Simulation summary

- tetragonal ordered Si2.5Ge0.5C2 [I-4], +1% biaxial strain in the (001) plane, other dimensions held: PET-OMAD-S+D3(BJ) (machine-learned potential) lowest ω_opt(Γ) (< 0 if imaginary) 225.6 cm-1
- tetragonal GaHg4Ni5 [P4/m]: PET-OMat-S (machine-learned potential) lowest ω_opt(Γ) (< 0 if imaginary) 44.82 cm-1